Simulation summary

At the PBEsol level, a film, in (110) orientation, of cobalt disilicide (CoSi<sub>2</sub>) (about 10 Å thick) shows a vacuum work function of 4.8 eV.
According to PET-OMat-S+D3(BJ) (machine-learned potential), a Pb dopant on a Bi site (Pb<sub>Bi</sub>) (site 1 of 3) in Bi<sub>3</sub>SbTe<sub>6</sub> in Cm (1 in 9) has a substitutional energy of -0.1 eV.